Simulation summary

formula & space group & experiment & theory & remark & net magnetic moment μ [Bohr magnetons per atom] \\
\hline
NiAs-type ScTe & P63/mmc & - & r²SCAN & - & 0.00 \\
Al3BS6 & P21 & - & r²SCAN & - & 0.00 \\
ordered In₀.₇₅Ga₀.₂₅Se₀.₁₂₅S₀.₈₇₅ & P1, no. 1 & - & r2SCAN+rVV10 & - & 0.00 \\
YAu₂Be₂ & P4/nmm, no. 129 & - & PBEsol & - & 0.00 \\
CaHgO₂ & R3̄m, no. 166 & - & r2SCAN0 & - & 0.00 \\
FeAsS & P2₁/c, no. 14 & - & r2SCAN+rVV10 & - & 0.00 \\
CuTa₂O₆ & Immm, no. 71 & - & r2SCAN+U & - & 0.00 \\
RbNaMgBr₃Cl & Pmc2₁, no. 26 & - & r²SCAN & - & 0.00 \\
Ga₅Al₇O₁₇ & Cm, no. 8 & - & r²SCAN & - & 0.00 \\
KHfSb & P4/nmm, no. 129 & - & r²SCAN & - & 0.00 \\
Ni₂AlSi₃ & R3m, no. 160 & - & r²SCAN & - & 0.00 \\
BaTeF6 & P212121 & - & r²SCAN & - & 0.00 \\
Ac2PbSe & R-3m & - & r2SCAN+rVV10 & - & 0.00 \\
ZnTeO₄ & Cmmm, no. 65 & - & r²SCAN & - & 0.00 \\
Ti₃TaFe₂NiIrAs₄ & Pmm2, no. 25 & - & r²SCAN & - & 0.00 \\
Ho₆WN₆F₆ & R3̄, no. 148 & - & r²SCAN & 4f moments left out & 0.00 \\
B3AsSe2 & R3m & - & r2SCAN+rVV10 & - & 0.00 \\
Ca₃SnTe₄ & R3̄m, no. 166 & - & r2SCAN+rVV10 & - & 0.00 \\
Cs₂Zn₃Te₄ & Ibam, no. 72 & - & r²SCAN & - & 0.00 \\
MgFeRhO₄ & Imma, no. 74 & MgFeRhO4 (spinel, Fd-3m): saturation moment per atom 0.109 μB (polycrystal) & r2SCAN+U & - & 0.00 \\
thortveitite-type Sc₂Ge₂O₇ & - & - & r²SCAN & - & 0.00 \\
BaGe2P2 & P42mc & - & r²SCAN & - & 0.00 \\
orthorhombic Y₃Ge₅ & - & - & r²SCAN & - & 0.00 \\
ZrTi3O8 & P2/c & - & HSEsol & - & 0.00 \\
OsTc5N3 & R3m & - & r²SCAN & - & 0.00 \\
CsCuGeSe3 & Fddd & - & HSE06 & - & 0.00 \\
K₄Sr₂₈Pb₁₁Bi₂₈ & P23, no. 195 & - & r2SCAN+rVV10 & - & 0.00 \\
Cs₆GaSb₃ & P2₁/m, no. 11 & - & HSE06+D3 & - & 0.00 \\
Ca₃Y₉Al₁₈CrSiO₄₈ & P1, no. 1 & - & r2SCAN+U & the magnetic order is undecided & 0.01 \\
beta-TiCl₃ & - & - & r2SCAN+U+rVV10 & - & 0.00 \\
CrC₂O₄F₆ & R3̄m, no. 166 & - & r2SCAN+rVV10 & - & 0.00 \\
ThBeSi & P6₃/mmc, no. 194 & - & r²SCAN & - & 0.00 \\